formula & system & theory & remark & result \\
\hline
amorphous InGaZnO₄ (a-InGaZnO₄) & O atom (bonded to 1 Ga and 2 Zn; 3.29 Å from the defect) at interstitial H (charge -1; as a hydroxyl; nearest metals Zn at 2.4 Å, Zn at 2.4 Å, Zn at 2.4 Å, Zn at 2.9 Å and Zn at 3.0 Å) & DFT (r2SCAN) & not checked against measurements; a learned potential made the glass; metals trap two of the electrons, and in HSE06 such forms are almost never as stable as charge +1; includes a lasting rearrangement of the glass; without the cell's charged background, about 0.2 eV higher per unit of positive charge; with the core hole its sign may differ & O 1s binding energy shift without final-state effects, relative to the O average in the defect-free film -0.38 eV; defect-induced initial-state shift in the O 1s binding energy of the same atom -0.05 eV \\
amorphous In-Ga-Zn oxide (In:Ga:Zn = 10:1:1) & O atom (bonded to 3 In; 3.80 Å from the defect) at an O vacancy (charge 0; the missing O was bonded to 4 In; nearest metals In at 1.9 Å, In at 2.1 Å, In at 2.3 Å, In at 2.3 Å and In at 3.4 Å) & DFT (r2SCAN) & not checked against measurements; a learned potential made the glass; with the core hole its sign may differ & O 1s binding energy shift without final-state effects, relative to the O average in the defect-free film -0.31 eV; defect-induced initial-state shift in the O 1s binding energy of the same atom -0.19 eV \\
a-InGaZnO (In:Ga:Zn = 4:1:1) & O atom (bonded to 3 In and 1 Zn; 2.99 Å from the defect) at an O vacancy holding two H (charge 0; as two H on metals; the missing O was bonded to 2 In, 1 Ga and 1 Zn; nearest metals Ga at 2.0 Å, In at 2.4 Å, Zn at 2.4 Å, In at 2.5 Å and In at 3.2 Å) & DFT (r2SCAN) & not checked against measurements; a learned potential made the glass; with the core hole its sign may differ & O 1s binding energy shift without final-state effects, relative to the O average in the defect-free film 0.06 eV; defect-induced initial-state shift in the O 1s binding energy of the same atom -0.07 eV \\
a-InGaZnO (In:Ga:Zn = 2:1:2) & O atom (bonded to 2 In and 1 Zn; 3.60 Å from the defect) at an O vacancy holding one H (charge +1; as H on metal; the missing O was bonded to 2 In and 2 Zn; nearest metals In at 2.1 Å, In at 2.3 Å, Zn at 2.5 Å, Zn at 3.1 Å and In at 3.7 Å) & DFT (r2SCAN) & not checked against measurements; a learned potential made the glass; without the cell's charged background, about 0.2 eV higher per unit of positive charge; with the core hole its sign may differ & O 1s binding energy shift without final-state effects, relative to the O average in the defect-free film -0.45 eV; defect-induced initial-state shift in the O 1s binding energy of the same atom 0.10 eV \\
a-InGaZnO (In:Ga:Zn = 1:3:2) & O atom (bonded to 1 In and 2 Zn; 1.62 Å from the defect) at interstitial H (charge +1; as a hydroxyl; nearest metals Zn at 2.4 Å, Ga at 2.4 Å, In at 2.7 Å, Zn at 3.1 Å and In at 3.1 Å) & DFT (r2SCAN) & not checked against measurements; a learned potential made the glass; without the cell's charged background, about 0.2 eV higher per unit of positive charge; with the core hole its sign may differ & O 1s binding energy shift without final-state effects, relative to the O average in the defect-free film 0.43 eV; defect-induced initial-state shift in the O 1s binding energy of the same atom 0.80 eV \\
a-InGaZnO (In:Ga:Zn = 1:3:6) & O atom (bonded to 1 Ga and 3 Zn; 3.75 Å from the defect) at interstitial H (charge -1; as H on metal; nearest metals Zn at 1.6 Å, Zn at 1.7 Å, Ga at 2.3 Å, Zn at 2.9 Å and Zn at 3.0 Å) & DFT (r2SCAN) & not checked against measurements; a learned potential made the glass; usually not the lowest form at this charge; without the cell's charged background, about 0.2 eV higher per unit of positive charge; with the core hole its sign may differ & O 1s binding energy shift without final-state effects, relative to the O average in the defect-free film -0.08 eV; defect-induced initial-state shift in the O 1s binding energy of the same atom -0.07 eV \\
a-InGaZnO (In:Ga:Zn = 1:1:4) & O atom (bonded to 3 Zn; 3.01 Å from the defect) at an O vacancy holding two H (charge 0; as two H on metals; the missing O was bonded to 4 Zn; nearest metals Zn at 1.9 Å, Zn at 2.0 Å, Zn at 2.1 Å, Zn at 2.1 Å and Zn at 3.7 Å) & DFT (r2SCAN) & not checked against measurements; a learned potential made the glass; includes a lasting rearrangement of the glass; with the core hole its sign may differ & O 1s binding energy shift without final-state effects, relative to the O average in the defect-free film -0.13 eV; defect-induced initial-state shift in the O 1s binding energy of the same atom 0.16 eV \\
a-InGaZnO (In:Ga:Zn = 1:2:1) & O atom (bonded to 2 In and 2 Ga; 2.99 Å from the defect) at interstitial H (charge +1; as a hydroxyl; nearest metals In at 2.5 Å, Ga at 2.5 Å, In at 2.6 Å, Ga at 3.0 Å and Ga at 3.0 Å) & DFT (r2SCAN) & not checked against measurements; a learned potential made the glass; includes a lasting rearrangement of the glass; without the cell's charged background, about 0.2 eV higher per unit of positive charge; with the core hole its sign may differ & O 1s binding energy shift without final-state effects, relative to the O average in the defect-free film 0.46 eV; defect-induced initial-state shift in the O 1s binding energy of the same atom 0.18 eV \\
a-InGaZnO (In:Ga:Zn = 2:1:3) & O atom (bonded to 1 In and 3 Zn; to 3 Zn without the defect; 3.84 Å from the defect) at an O vacancy holding one H (charge -1; as H on metal; the missing O was bonded to 1 In, 1 Ga and 2 Zn; nearest metals In at 1.9 Å, Ga at 1.9 Å, Zn at 2.4 Å, Zn at 2.4 Å and Zn at 3.4 Å) & DFT (r2SCAN) & not checked against measurements; a learned potential made the glass; it may ionize in a larger cell; metals trap two of the electrons, and in HSE06 such forms are almost never as stable as charge +1; without the cell's charged background, about 0.2 eV higher per unit of positive charge; with the core hole its sign may differ & O 1s binding energy shift without final-state effects, relative to the O average in the defect-free film 0.11 eV; defect-induced initial-state shift in the O 1s binding energy of the same atom 0.26 eV \\
a-InGaZnO (In:Ga:Zn = 2:1:1) & O atom (neighbours Ga at 1.86 Å (which has 4 O), Ga at 1.98 Å (5 O), In at 2.19 Å (6 O)), quenched, defect-free, sample ID 6 & DFT (r2SCAN) & not checked against measurements; a learned potential made the glass & O 1s binding energy shift without final-state effects, relative to the O average in the defect-free film 0.06 eV \\
a-InGaZnO (In:Ga:Zn = 5:1:3) & O atom (neighbours Ga at 1.97 Å (which has 6 O), In at 2.10 Å (6 O), In at 2.11 Å (6 O), In at 2.40 Å (5 O)), quenched, defect-free, sample ID 4 & DFT (r2SCAN) & not checked against measurements; a learned potential made the glass & O 1s binding energy shift without final-state effects, relative to the O average in the defect-free film -0.23 eV \\
a-InGaZnO (In:Ga:Zn = 5:1:6) & O atom (bonded to 1 In, 1 Ga and 1 Zn; 2.70 Å from the defect) at an O vacancy holding one H (charge -1; as H on metal; the missing O was bonded to 1 In, 1 Ga and 2 Zn; nearest metals Zn at 1.9 Å, Ga at 1.9 Å, In at 2.2 Å, Zn at 2.3 Å and Zn at 3.4 Å) & DFT (r2SCAN) & not checked against measurements; a learned potential made the glass; it may ionize in a larger cell; metals trap two of the electrons, and in HSE06 such forms are almost never as stable as charge +1; without the cell's charged background, about 0.2 eV higher per unit of positive charge; with the core hole its sign may differ & O 1s binding energy shift without final-state effects, relative to the O average in the defect-free film -0.21 eV; defect-induced initial-state shift in the O 1s binding energy of the same atom -0.05 eV \\
amorphous Ga₂O₃ (a-Ga₂O₃) & O atom (bonded to 4 Ga; to 3 Ga without the defect; 3.07 Å from the defect) at an O vacancy holding one H (charge -1; as H on metal; the missing O was bonded to 3 Ga; nearest metals Ga at 1.1 Å, Ga at 1.6 Å, Ga at 2.5 Å, Ga at 3.1 Å and Ga at 3.4 Å) & DFT (r2SCAN) & not checked against measurements; a learned potential made the glass; metals trap two of the electrons, and in HSE06 such forms are almost never as stable as charge +1; without the cell's charged background, about 0.2 eV higher per unit of positive charge; with the core hole its sign may differ & O 1s binding energy shift without final-state effects, relative to the O average in the defect-free film 0.57 eV; defect-induced initial-state shift in the O 1s binding energy of the same atom 0.48 eV \\
amorphous oxide of Ga and Zn in the atomic ratio 5:1 & O atom (bonded to 3 Ga; 3.04 Å from the defect) at an O vacancy (charge 0; the missing O was bonded to 3 Ga; nearest metals Ga at 1.4 Å, Ga at 1.5 Å, Ga at 2.1 Å, Ga at 3.2 Å and Ga at 3.3 Å) & DFT (r2SCAN) & not checked against measurements; a learned potential made the glass; with the core hole its sign may differ & O 1s binding energy shift without final-state effects, relative to the O average in the defect-free film -0.50 eV; defect-induced initial-state shift in the O 1s binding energy of the same atom -0.03 eV \\
amorphous oxide of In and Ga in the atomic ratio 2:1 & O atom (bonded to 1 In and 2 Ga; 3.97 Å from the defect) at interstitial H (charge -1; as H on metal; nearest metals In at 1.9 Å, In at 1.9 Å, Ga at 2.5 Å, Ga at 2.6 Å and In at 3.2 Å) & DFT (r2SCAN) & not checked against measurements; a learned potential made the glass; usually not the lowest form at this charge; includes a lasting rearrangement of the glass; without the cell's charged background, about 0.2 eV higher per unit of positive charge; with the core hole its sign may differ & O 1s binding energy shift without final-state effects, relative to the O average in the defect-free film 0.71 eV; defect-induced initial-state shift in the O 1s binding energy of the same atom 0.16 eV \\
amorphous oxide of In and Zn in the atomic ratio 2:1 & O atom (bonded to 1 In and 2 Zn; 3.52 Å from the defect) at an O vacancy holding one H (charge +1; as H on metal; the missing O was bonded to 2 In and 2 Zn; nearest metals In at 2.1 Å, Zn at 2.2 Å, Zn at 2.6 Å, In at 2.6 Å and Zn at 3.3 Å) & DFT (r2SCAN) & not checked against measurements; a learned potential made the glass; without the cell's charged background, about 0.2 eV higher per unit of positive charge; with the core hole its sign may differ & O 1s binding energy shift without final-state effects, relative to the O average in the defect-free film -0.09 eV; defect-induced initial-state shift in the O 1s binding energy of the same atom 0.12 eV \\
amorphous oxide of In and Zn in the atomic ratio 1:5 & O atom (bonded to 4 Zn; 2.78 Å from the defect) at interstitial H (charge +1; as a hydroxyl; nearest metals Zn at 2.4 Å, Zn at 2.4 Å, Zn at 2.4 Å, Zn at 2.5 Å and Zn at 2.5 Å) & DFT (r2SCAN) & not checked against measurements; a learned potential made the glass; without the cell's charged background, about 0.2 eV higher per unit of positive charge; with the core hole its sign may differ & O 1s binding energy shift without final-state effects, relative to the O average in the defect-free film -0.10 eV; defect-induced initial-state shift in the O 1s binding energy of the same atom -0.11 eV \\
amorphous oxide of In and Ga in the atomic ratio 3:1 & O atom (bonded to 1 In and 2 Ga; 3.42 Å from the defect) at an O vacancy holding two H (charge +2; as one H on metal and a hydroxyl; the missing O was bonded to 1 In and 2 Ga; nearest metals Ga at 1.7 Å, Ga at 2.2 Å, In at 2.4 Å, In at 3.2 Å and Ga at 3.4 Å) & DFT (r2SCAN) & not checked against measurements; a learned potential made the glass; includes a lasting rearrangement of the glass; without the cell's charged background, about 0.2 eV higher per unit of positive charge; with the core hole its sign may differ & O 1s binding energy shift without final-state effects, relative to the O average in the defect-free film -0.10 eV; defect-induced initial-state shift in the O 1s binding energy of the same atom 0.19 eV \\
a-InGaZnO (In:Ga:Zn = 3:1:1) & O atom (bonded to 2 In, 1 Ga and 1 Zn; 3.51 Å from the defect) at interstitial H (charge +1; as a hydroxyl; nearest metals Ga at 2.4 Å, Zn at 2.7 Å, Zn at 2.8 Å, Zn at 2.9 Å and Ga at 3.0 Å) & DFT (r2SCAN) & not checked against measurements; a learned potential made the glass; without the cell's charged background, about 0.2 eV higher per unit of positive charge; with the core hole its sign may differ & O 1s binding energy shift without final-state effects, relative to the O average in the defect-free film -0.29 eV; defect-induced initial-state shift in the O 1s binding energy of the same atom 0.12 eV \\
amorphous oxide of In and Ga in the atomic ratio 1:1 & O atom (bonded to 2 In and 1 Ga; 3.61 Å from the defect) at interstitial H (charge -1; as a hydroxyl; nearest metals Ga at 2.4 Å, Ga at 2.4 Å, Ga at 2.6 Å, In at 2.9 Å and In at 3.1 Å) & DFT (r2SCAN) & not checked against measurements; a learned potential made the glass; it may ionize in a larger cell; metals trap two of the electrons, and in HSE06 such forms are almost never as stable as charge +1; includes a lasting rearrangement of the glass; without the cell's charged background, about 0.2 eV higher per unit of positive charge; with the core hole its sign may differ & O 1s binding energy shift without final-state effects, relative to the O average in the defect-free film -0.26 eV; defect-induced initial-state shift in the O 1s binding energy of the same atom 0.19 eV \\
a-InGaZnO (In:Ga:Zn = 3:1:2) & O atom (bonded to 1 Ga and 3 Zn; 3.36 Å from the defect) at an O vacancy holding one H (charge +1; as H on metal; the missing O was bonded to 3 In; nearest metals In at 2.1 Å, In at 2.2 Å, In at 2.6 Å, Zn at 3.3 Å and Zn at 3.5 Å) & DFT (r2SCAN) & not checked against measurements; a learned potential made the glass; without the cell's charged background, about 0.2 eV higher per unit of positive charge; with the core hole its sign may differ & O 1s binding energy shift without final-state effects, relative to the O average in the defect-free film -0.36 eV; defect-induced initial-state shift in the O 1s binding energy of the same atom -0.09 eV \\